Task: estimate the r2SCAN + spin-orbit coupling result for Ta₂RaRb₂O₇ (I4/mmm).
Answer: valence-band spin-splitting energy 0.00 meV, spin-splitting parameter α of the valence band 0.00 eV Å, spin splitting ΔCB 0.00 meV and k-linear conduction-band spin-splitting coefficient 0.00 eV Å

Task: estimate the r2SCAN + spin-orbit coupling result for SnCa₂Se₄ (Pnma).
Answer: valence-band spin-splitting energy 0.00 meV, spin-splitting parameter α of the valence band 0.00 eV Å, spin splitting ΔCB 0.00 meV and k-linear conduction-band spin-splitting coefficient 0.00 eV Å

Q: What does r2SCAN + spin-orbit coupling give for AuYSe₂ (Ima2)?
A: The valence-band spin-splitting energy is 48 meV, the spin-splitting parameter α of the valence band is 0.38 eV Å, the spin splitting ΔCB is 83 meV and the k-linear conduction-band spin-splitting coefficient is 1.4 eV Å.

Q: What does r2SCAN + spin-orbit coupling give for Na2H2P2O6·6H2O (C2/c)?
A: The valence-band spin-splitting energy is 0.00 meV, the spin-splitting parameter α of the valence band is 0.00 eV Å, the spin splitting ΔCB is 0.00 meV and the k-linear conduction-band spin-splitting coefficient is 0.00 eV Å.

Q: What does r2SCAN + spin-orbit coupling give for KSeO2F (P21/m)?
A: The valence-band spin-splitting energy is 0.00 meV, the spin-splitting parameter α of the valence band is 0.00 eV Å, the spin splitting ΔCB is 0.00 meV and the k-linear conduction-band spin-splitting coefficient is 0.00 eV Å.

Task: estimate the r2SCAN + spin-orbit coupling result for ZrSr₄N₄ (P1̄).
Answer: valence-band spin-splitting energy 0.00 meV, spin-splitting parameter α of the valence band 0.00 eV Å, spin splitting ΔCB 0.00 meV and k-linear conduction-band spin-splitting coefficient 0.00 eV Å

Task: estimate the r2SCAN + spin-orbit coupling result for PbXe₃F₁₈P₂ (C2/m).
Answer: valence-band spin-splitting energy 0.00 meV, spin-splitting parameter α of the valence band 0.00 eV Å, spin splitting ΔCB 0.00 meV and k-linear conduction-band spin-splitting coefficient 0.00 eV Å

Task: estimate the r2SCAN + spin-orbit coupling result for Pb4Sn3WO13 (R3m).
Answer: valence-band spin-splitting energy 1 meV and spin splitting ΔCB 0.00 meV

Q: What does r2SCAN + spin-orbit coupling give for Bi₂Y₂O₇ (P2₁)?
A: The valence-band spin-splitting energy is 3 meV and the spin splitting ΔCB is 5 meV.

Task: estimate the r2SCAN + spin-orbit coupling result for AgSH (Aem2).
Answer: valence-band spin-splitting energy 0.00 meV, spin splitting ΔCB 1 meV and k-linear conduction-band spin-splitting coefficient 0.12 eV Å

Task: estimate the r2SCAN + spin-orbit coupling result for IrRhCl₆ (C2).
Answer: valence-band spin-splitting energy 120 meV, spin splitting ΔCB 14 meV and k-linear conduction-band spin-splitting coefficient 0.08 eV Å

Q: What does r2SCAN + spin-orbit coupling give for olivine-type CdLiPO₄?
A: The valence-band spin-splitting energy is 0.00 meV, the spin-splitting parameter α of the valence band is 0.00 eV Å, the spin splitting ΔCB is 0.00 meV and the k-linear conduction-band spin-splitting coefficient is 0.00 eV Å.